Computed values

bare (0001) face of ruthenium, reaction [C5H6O2]H* + Hf(MeCp)2Me(OMe) → [C5H6O2]Hf(MeCp)2(OMe)* + CH4 (Hf(MeCp)2Me(OMe) = methoxo(methyl)bis(methylcyclopentadienyl)hafnium) at a full inhibitor layer of acetylacetone (enol) (bound by Hacac → C5H7O2* + ½ H2; 2.5 per nm²), less one molecule per cell,, 1.57 nm² surface unit cell by rev-vdW-DF2//r2SCAN+rVV10 (remark: not checked against measurements) -> transition-state level, with the zero of energy at the separated reactants 0.53 eV, surface reaction barrier starting from the adsorbed state 1.51 eV, ΔE_r for forming the adsorbed products from the non-interacting reactants -2.03 eV, reaction energy to the fully separated products, referenced to the separated reactants -1.87 eV
W(CH₃)₆(g) + 2 SiH₂I₂(g) → WSi₂(s) + 6 CH₃(g) + 4 HI(g) by ωB97M(2) with measured sublimation enthalpies and rev-vdW-DF2's formation energy of the solid (remark: the same calculation in ωB97M-V missed its lab check) -> enthalpy of reaction at 298 K 8.15 eV
the gas-phase dissociative electron attachment e⁻ + CHCl2I → CCl2I⁻ + H by CCSD(T)//ωB97X-D3(BJ) (remark: not checked against measurements) -> 0 K thermochemical limit for the reaction 1.69 eV
reaction Rh(Me-amd)(CO)* → Rh(Me-amd)* + CO* on Rh(111), Me-amd: N,N'-dimethylacetamidinate by rev-vdW-DF2 (remark: this method missed its lab check; an earlier saddle may be higher; the top lies below the separated reactants or products) -> intrinsic activation energy of the surface step, from the adsorbed reactant 0.42 eV
Co(0001) slab with an adatom, reaction CoCl2* + CO(g) → CoCl2(CO)* at the added Co atom (originally bonded to 3 Co), surface unit cell of 1.31 nm² by r2SCAN+rVV10 (remark: not checked against measurements; a state may be metastable) -> reaction energy of the ligand's uptake -1.70 eV
GB self-diffusion in fcc-Al along the Σ9(221)[11̄0] STGB by DFT-r2SCAN (remark: this method missed its lab check) -> E_m of the Al vacancy along [11̄0] 0.37 eV, E_m of the Al vacancy along [114̄] 0.37 eV, diffusion barrier of the Al self-interstitial along [11̄0] 0.37 eV, diffusion barrier of the Al self-interstitial along [114̄] 0.45 eV
rutile germanium oxide, substitutional Zn impurity at the Ge site by DFT-HSE06 -> nearest-neighbour distance d_NN of Zn (neighbour: O), charge -1 1.95 angstrom, off-centre displacement of the Zn atom at charge -1 0.00 angstrom, nearest-neighbour distance d_NN of Zn (neighbour: O), charge -2 2.01 angstrom, off-centre displacement of the Zn atom at charge -2 0.00 angstrom
cubic molybdenum (Im3̄m, No. 229), Si replacing Mo at the coherent twin interface with (112) twin plane by DFT-r2SCAN (remark: not checked against measurements) -> segregation energy at the site closest to the fault plane (negative = bound) -0.015 eV, segregation energy at the lowest-energy site near the fault (negative = bound) -0.190 eV
β-Ga2O3 (C2/m), Te on O's site, on the O site with 3 Ga neighbours at a mean 1.91 Å, net spin 1 μB at charge +1 and 0 μB at charge 0 by DFT-HSE06 (remark: one charge is never the lowest (negative U); the host also self-traps holes; from an extrapolated curve; such barriers missed their lab check, and real ones can be far lower) -> height of the crossing point above the initial-state minimum in the configuration coordinate diagram, hole capture at q = 0 0.40 eV
gas-phase dissociative ionization e⁻ + SeH(OtBu) → SeH + OtBu⁺ (rearranged) + 2 e⁻ by PBE0-D3(BJ)//ωB97X-D3(BJ) (remark: not checked against measurements) -> 0 K thermochemical limit for the reaction 8.02 eV
originally unterminated anatase TiO₂(101) in which 2.6 oxygen atoms per nm² have each been exchanged for 2 chlorine, surface unit cell of 1.16 nm² by rev-vdW-DF2//r2SCAN+rVV10 -> shift of the vacuum level from the unmodified surface, relative to the potential deep in the slab 0.83 eV
gas-phase reaction Si(tBu)Cl3 → SiHCl3 + Me2C=CH2 by transition-state theory on CCSD(T)//PBE0-D3(BJ) (remark: not checked against measurements) -> log10 k_uni (s⁻¹) in the high-pressure limit at 200 °C -25.1, log10 k_uni (s⁻¹) in the high-pressure limit at 300 °C -18.4, log10 k_uni (s⁻¹) in the high-pressure limit at 400 °C -13.6
gaseous Si(OMe), name: methoxosilicon by ωB97M-V without VV10//ωB97X-D3(BJ) -> permanent dipole moment (PDM) 1.53 D
elementary step SiBrI₃* + * → SiBrI₂* + I* on NbSi₂(101̄2) with Si termination by RPBE//rev-vdW-DF2 (remark: it probably has a faster way to split) -> transition-state energy relative to the gas-phase reactant 0.34 eV
a parallel bilayer of WS2 in AbA BcB stacking, at +4% biaxial strain, sites lettered from the bottom, anions in capitals by rev-vdW-DF2 (remark: not checked against measurements; sensitive to the choice of valence shells) -> interlayer gap Δz between the interfacial atomic planes 2.997 angstrom
substitutional Y_Hf defect at the (010) 180° domain wall of Pca2_1 Hf₀.₅Zr₀.₅O₂, with the tetragonal pattern reversed and the polar layers in register, which is locally Pbca, cations ordered in planes that alternate along c, at +1% biaxial strain across the polar axis, charge -1, defect at (0, 0, 0) of the non-polar parent's cell, one defect per 53 Å² of wall, wall moving with oxygen crossing the cation plane by r2SCAN+rVV10 (remark: not checked against measurements; uncorrected for its images' field, which can attract the wall) -> barrier to the wall stepping through the defect in the more favourable direction 0.857 eV, energy barrier for the domain wall to step through the defect in the harder direction 0.886 eV, overall energy barrier for the domain wall to pass the defect, easier direction 0.857 eV, overall barrier to wall passage through the defect, higher-barrier direction 0.886 eV
gas-phase EI fragmentation pathway C₃H₆ + e⁻ → CH₃CHCH + H⁺ + 2e⁻, parent molecule: propene by PBE0-D3(BJ)//ωB97X-D3(BJ) -> 0 K thermochemical limit for the reaction 18.23 eV
hydroxylated α-Al₂O₃(0001) surface (15.3 bridging OH nm⁻²), reaction O-H* + Si(nPr)Cl3 → O-Si(nPr)Cl2* + HCl (first ligand exchange), surface cell area 1.37 nm² by transition-state theory on r2SCAN+rVV10 (remark: this method missed its lab check on barriers) -> log₁₀ of the first-order rate constant for reaction from the adsorbed state, in s⁻¹, at 100 °C -4.3, log₁₀ of the first-order rate constant for reaction from the adsorbed state, in s⁻¹, at 200 °C -0.9, log₁₀ of the first-order rate constant for reaction from the adsorbed state, in s⁻¹, at 300 °C 1.3, log₁₀ of the first-order rate constant for reaction from the adsorbed state, in s⁻¹, at 400 °C 2.8
formation of the AlH⁺/NCO⁻ ion pair in electron collisions with free AlH(NCO) molecules by CCSD(T)//ωB97X-D3(BJ) (remark: not checked against measurements) -> 0 K thermochemical limit for the reaction 8.49 eV
interstitial oxygen in amorphous gallium zinc oxide (Ga:Zn = 1:1), at a site where it rests at charge 0 as a peroxide ion, with O bonded to Zn at 2.10 Å, Ga at 2.25 Å, Ga at 2.27 Å, Zn at 2.34 Å, and O bonded to Zn at 1.98 Å, Zn at 2.06 Å, Zn at 2.06 Å by DD-PBE0 (remark: a learned potential made the glass; not checked against measurements, and a related check on crystals missed; one site in one model) -> (2-/0) defect level below the bottom of the conduction band 2.07 eV, (2-/0) defect level above the top of the valence band 2.16 eV
Sb-substituted polar orthorhombic ZrO₂ with Sb on 12.5% of cation sites and 3.12% of the O sites vacant to compensate it, unstressed, disorder represented by a single Zr₂₈Sb₄O₆₂ quasirandom cell by r2SCAN+rVV10 -> unit-cell volume per cation site 34.75 Å3, mean anion polar displacement (fluorite reference) 0.233 angstrom
one Sr atom on free-standing monolayer h-BN with an isolated B vacancy, rim-substituted by 3 O atoms by rev-vdW-DF2 on r2SCAN+rVV10 geometries (remark: not checked against measurements) -> energy barrier for passing through the monolayer from the landing site 3.89 eV
water-solvated InCl₂(H₂O)-NH₂, before any attack on the bond shown by the dash, its lowest tautomer has a proton moved by B3LYP-D4/C-PCM -> In-N bond distance (bond to the leaving group) 2.212 angstrom
bare Cu(111), F atom (bonded to 3 Cu of the surface; one of 2 alike) of reacted F2 (split into 2 × F (on Cu)), coverage 1.14 per nm² by RPBE ΔSCF on r2SCAN+rVV10 geometries (remark: not checked against measurements; other products may be lower) -> ΔE_B(F 1s) vs. F bonded to F in F₂(g), Φ of the adsorbate-free surface added -9.02 eV
Ge:ZrO₂ in the antipolar Pbca phase, 12.5 cation% Ge, unstressed, disorder represented by a single Zr₂₈Ge₄O₆₄ quasirandom cell by DFT-PBEsol (remark: not checked against measurements; the monoclinic phase is strongly distorted) -> relative energy with respect to the monoclinic phase 69.2 meV per formula unit
one H2O molecule on free-standing graphene with a divacancy whose 4 rim atoms are replaced by O by transition-state theory on r2SCAN+rVV10 (remark: not checked against measurements; rough, by a factor of ten or more; no tunnelling) -> log10 of the through-sheet barrier-crossing rate (s⁻¹ per pore, from the gas phase at 1 bar, 25 °C) -65.9, log10 A (through-sheet barrier-crossing prefactor A in s⁻¹ per opening, from gas at 1 bar, 25 °C) 2.9, log10 of the through-sheet barrier-crossing rate (s⁻¹ per pore, from the gas phase at 1 bar, 400 °C) -26.4, log10 A (through-sheet barrier-crossing prefactor A in s⁻¹ per opening, from gas at 1 bar, 400 °C) 4.1
α-PbO₂ phase of TiO₂ with 2 Al substituting for Ti and 2 Cl for O per 8-formula-unit cell, most stable configuration found, cell and ions fully relaxed, P1̄ symmetry by r2SCAN+rVV10 (remark: not checked against measurements; the α-PbO2-type cell is partly reconstructed; the α-PbO2-type cell's phonons weren't tested) -> shortest lattice parameter 4.796 angstrom, second-longest lattice constant 4.950 angstrom, largest lattice constant 5.503 angstrom, volume per formula unit 32.27 Å3, maximum atomic displacement from ideal positions 0.62 angstrom
boron segregated at the W(001)∥TiN(001) coincidence interface, one solute atom per 0.80 nm², with TiN strained -0.2% and -0.2% to fit a 8:9 surface-cell match at 45° rotation by RPBE (remark: the same calculation in r2SCAN missed its lab check; an idealized interface, with no sites tried inside the TiN) -> solute-induced change in the work of separation per solute atom in the Rice-Wang model, solute on the TiN side after fracture (negative = embrittling) 3.40 eV
hydrolytic Si–N scission mediated by aqueous H₃PO₄ in a Si(NH₂)₂(OH)-N(SiH₃)₂ cluster representing silicon nitride, microsolvated by 3 extra waters, 1 mol/L etchant, associative route by LC-ωPBE-D3(BJ)/SMD//B3LYP-D4 (remark: this method missed its lab check; probably overstates the barrier, as another protonated group would leave first; ωB97M-V's Si-N barriers are far below those from measured etch rates) -> largest free energy barrier at 25 °C measured from the reactants or any preceding minimum 64.5 kJ/mol, log10 k (Eyring, per bond, k in s⁻¹, 25 °C, 1 M etchant) 1.5
TaSi2 (P6222), Ni on Si's site, rich limits set by the pure elements or spontaneous vacancies, ignoring other compounds by RPBE on r2SCAN geometries (remark: not checked against measurements) -> dissolution energy of Ni from bulk Ni (Ta-rich) -0.35 eV, dissolution energy of Ni from bulk Ni (Si-rich) 0.31 eV
Al-substituted polar orthorhombic Hf₀.₅Zr₀.₅O₂ with Al on 6.25% of cation sites and 1.56% of the O sites vacant to compensate it, (001) film, -1% biaxial strain, Hf₁₅Zr₁₅Al₂O₆₃ SQS cell, homogeneous polarization switching via the tetragonal phase by DFT-PBEsol (remark: not checked against measurements; the tetragonal structure is distorted) -> polarization reversal barrier 51.4 meV per formula unit, total energy change on polarization reversal with the dopant configuration frozen 37.2 meV per formula unit, ferroelectric polarization P_s along c, half of the total reversal 2P_s 48.3 μC/cm²
amorphous InGaZnO4, Ga atom (bonded to 4 O; 3.46 Å from the defect) at an O vacancy (charge 0; the missing O was bonded to 1 In, 2 Ga and 1 Zn; nearest metals Ga at 1.5 Å, Ga at 1.7 Å, Zn at 2.2 Å, In at 2.4 Å and Ga at 3.5 Å) by HSE06 on r2SCAN geometries (remark: such values missed their lab check; a learned potential made the glass) -> quadrupole interaction constant C_Q of the ⁷¹Ga nucleus 18.3 MHz